First-principles data

Q: What does DFT-r2SCAN give for Cu3Au-type MnPt3?
A: The DOS within ~0.2 eV of EF is 0.643 states/eV per atom, the degree of spin polarisation around EF is 18.74 % and the largest on-site spin moment is 4.031 Bohr magnetons.
Experimentally, MnPt3 (Pm-3m) has an ordered moment of 3.6 μB (Cu3Au type, for Mn, 77 K, neutron diffraction and magnetization).

Q: What does rev-vdW-DF2 give for the (10-10) surface of WZ AlAs (10.4 Å thin film)?
A: The E_vac − E_VBM is 5.52 eV.
When AlAs (F-43m) is measured, the ionisation energy is 6 eV.

Q: What does DFT-PBE give for SnSi7 (P-43m, no. 215)?
A: The B0 is 78 GPa.

Task: estimate the WC result for a nitrogen substitutional on oxygen (NO) (site 2 of 3) in HfSi3O8 (C2/m, no. 12) (doped with 6.25% nitrogen).
Answer: net μ_spin per cell 1 Bohr magnetons and largest on-site spin moment 0.613 Bohr magnetons

Task: estimate the PBE+D3(BJ) result for LaCuSbO (P4/nmm).
Answer: DOS within ~0.2 eV of EF 0.321 states/eV per atom

Q: What does DFT-PBE give for a neutral germanium vacancy (VGe) (site 1 of 4) in Ge4Si (C2/m, no. 12) (30-atom simulation cell) (remark: doubtful)?
A: The net μ_spin per cell is 0.212 Bohr magnetons and the largest on-site spin moment is 0.019 Bohr magnetons.

Task: estimate the DFT-PBE result for the (110) surface of rock-salt LuSe (Fm-3m, no. 225) (4.0 Å thin film).
Answer: mean distance to the closest neighbouring atom 2.688 angstrom, film thickness (nucleus to nucleus) 2.519 angstrom and smallest interatomic separation 2.688 angstrom

Task: estimate the PET-OMat-S (machine-learned potential) result for the (110) surface of Ge3Sn (C2/m, no. 12) (11.9 Å thick hydrogen-passivated film).
Answer: surface formation energy with respect to the bulk and H2 molecules 0.347 J m⁻²

Q: What does rigid-ion Morse (force field) give for Mg3ZnSiGeO8 (P3m1)?
A: The V/N is 11.0 Å³ per atom.

Q: What does DFT-PBEsol give for ZnSnO2 (Cm)?
A: The harmonic average of the effective mass of holes over crystal directions is 0.348 mₑ.

Q: What does HSE06@PBE give for the (100) surface of monoclinic InGaO3 (19.1 Å thin film) (remark: doubtful: differences from other cells or methods may come from unequal k-meshes, smearings or other settings)?
A: The calculated lowest direct band-gap energy E_dir is 3.340 eV.
In experiments on bulk InGaO3 (β-Ga2O3 type, C2/m), the band gap is 3.3 eV (approximate).

Task: estimate the DFT-PBE result for the (100) surface of Ga2Al3P3As2 (Imm2, no. 44) (4.0 Å thin film).
Answer: mean distance to the closest neighbouring atom 2.333 angstrom, film thickness (nucleus to nucleus) 2.782 angstrom and smallest interatomic separation 2.301 angstrom

Q: What does DFT-r2SCAN give for the (110) surface of Ni2GeSi (Pmm2, no. 25) (4.6 Å thin film)?
A: The E_vac − EF is 4.85 eV.

Task: estimate the DFT-PBE result for the (010) surface of Pt5NiGe3Si (Amm2, no. 38) (6.9 Å thin film).
Answer: DOS within ~0.2 eV of EF 0.463 states/eV per atom

Task: estimate the DFT-PBEsol result for the (010) surface of HfTiSi4 (Amm2, no. 38) (5.4 Å thin film).
Answer: DOS within ~0.2 eV of EF 0.776 states/eV per atom

Q: What does HSE06@PBE give for neutral interstitial nitrogen (N_i) in InGaAl2N4 (Pm, no. 6) (32-atom simulation cell) (remark: doubtful)?
A: The calculated largest energy gap near the Fermi level is 1.745 eV.